Simulation summary

Crystal & System & Theory & Remark & Thermochemical threshold energy at 0 K [eV] \\
\hline
gas-phase dissociative electron attachment e⁻ + Ni(dmamp)2 → Ni(dmamp) + dmamp⁻ & dmamp: 1-dimethylamino-2-methyl-2-propoxo & ωB97M-V//ωB97X-D3(BJ) & not checked against measurements & 2.61 \\
the gas-phase ion-pair formation e⁻ + SiEtF → SiEt⁺ + F⁻ + e⁻ & - & ωB97M-V//ωB97X-D3(BJ) & not checked against measurements & 9.61 \\
the gas-phase dissociative electron attachment e⁻ + SiCl(NH2)2 → SiCl(NH2) + NH2⁻ & - & CCSD(T)//ωB97X-D3(BJ) & not checked against measurements & 1.75 \\
gas-phase dissociative ionization e⁻ + Zr(vinyl)Cl3 → ZrCl3 + C2H3⁺ + 2 e⁻ & - & r2SCAN-D4//ωB97X-D3(BJ) & not checked against measurements & 11.98 \\
gas-phase ion-pair formation e⁻ + ZnMe(NiPr2) → Zn(NiPr2)⁺ + CH3⁻ + e⁻ & - & r2SCAN-D4//ωB97X-D3(BJ) & not checked against measurements; a ground state's spin is unsure & 10.00 \\
gas-phase negative ion formation via e⁻ + GeH2(OH)2 → GeH(OH)2 + H⁻ & - & PBE0-D3(BJ)//ωB97X-D3(BJ) & not checked against measurements & 2.77 \\
dissociative (e,2e) reaction of gas-phase SO2Br leading to neutral SO2 and the Br⁺ ion & - & B2GP-PLYP-D3(BJ)//ωB97X-D3(BJ) & not checked against measurements & 11.65 \\
dissociative (e,2e) reaction of gas-phase WHF4 leading to neutral WF4 and the H⁺ ion & - & r2SCAN-D4//ωB97X-D3(BJ) & not checked against measurements & 16.03 \\
the gas-phase dissociative electron attachment e⁻ + CF2ClCF2Cl → CF2ClCF2⁻ (as loosely held pieces) + Cl & parent molecule: 1,2-dichlorotetrafluoroethane & CCSD(T)//ωB97X-D3(BJ) & not checked against measurements & 1.11 \\
gas-phase dissociative ionization e⁻ + BMe2(OSiMe3) → BMe2⁺ + OSiMe3 + 2 e⁻ & - & B2GP-PLYP-D3(BJ)//ωB97X-D3(BJ) & not checked against measurements & 12.44 \\
O⁻ + SF3⁺ ion-pair channel of gas-phase SOF3 under electron impact & - & B2GP-PLYP-D3(BJ)//ωB97X-D3(BJ) & not checked against measurements & 10.88 \\
CH2F⁺ formation from an isolated CH2FCH2F molecule (e⁻ + CH2FCH2F → CH2F + CH2F⁺ + 2e⁻) & parent molecule: 1,2-difluoroethane & r2SCAN-D4//ωB97X-D3(BJ) & - & 12.83 \\
the gas-phase dissociative ionization e⁻ + BaMe → Ba + CH3⁺ + 2 e⁻ & - & r2SCAN-D4//ωB97X-D3(BJ) & not checked against measurements & 12.19 \\
gas-phase ion-pair formation e⁻ + GeCl2(OMe) → GeCl(OMe)⁺ + Cl⁻ + e⁻ & - & ωB97M-V//ωB97X-D3(BJ) & not checked against measurements & 7.89 \\
gas-phase dissociative electron attachment e⁻ + SiCl3(acac) → SiCl2(acac) + Cl⁻ & acac: acetylacetonato & PBE0-D3(BJ)//ωB97X-D3(BJ) & not checked against measurements & -0.68 \\
gas-phase ion-pair formation e⁻ + ZnMeI → ZnI⁻ + CH3⁺ + e⁻ & - & CCSD(T)//ωB97X-D3(BJ) & not checked against measurements & 10.63 \\